Computed values

a-InGaZnO (In:Ga:Zn = 1:3:6), O atom (neighbours Ga at 1.87 Å (which has 4 O), Zn at 2.01 Å (4 O), Zn at 2.06 Å (4 O), In at 2.15 Å (5 O)), defect-free quenched configuration #8, spectral broadening 1 eV, measured ZnO peak used as the energy calibration standard / r2SCAN with half a core hole (remark: such values missed their lab check; a learned potential made the glass) / E$_{onset}$ (O K-edge, σ = 0.25 Mb) 532.63 eV / O K-edge absorption centroid position in the 528–548 eV window 539.06 eV / 1st peak energy in O K-XANES (of 3 peaks) 535.3 eV / O K-edge absorption peak energy (2nd of 3 peaks) 539.3 eV / O K-edge photoabsorption peak location (no. 3 of 3) 545.3 eV
amorphous In-Ga-Zn oxide (In:Ga:Zn = 2:3:1), O atom (neighbours Ga at 1.90 Å (which has 5 O), In at 2.16 Å (5 O), In at 2.17 Å (6 O); 3.92 Å from the defect) at an O vacancy (charge 0; the missing O was bonded to 1 In and 2 Ga; nearest metals Ga at 1.4 Å, Ga at 1.7 Å, In at 2.3 Å, Ga at 3.5 Å and Zn at 3.6 Å), 1 eV broadening, energy scale calibrated to ZnO's measured peak / LAK with a full core hole on r2SCAN geometries (remark: such values missed their lab check; a learned potential made the glass) / E$_{onset}$ (O K-edge, σ = 0.25 Mb) 531.85 eV / O K-edge absorption centroid position in the 528–548 eV window 538.23 eV / 1st peak energy in O K-XANES (of 3 peaks) 533.7 eV / O K-edge absorption peak energy (2nd of 3 peaks) 537.5 eV / O K-edge photoabsorption peak location (no. 3 of 3) 542.0 eV